Simulation summary

Ir$_{3}$Rh in C2/m, No. 12, (010) surface, 8.1 Å thick
functional: PBE
remark: doubtful: it includes the strain energy of another functional's geometry
surface energy: 3.2 J/m2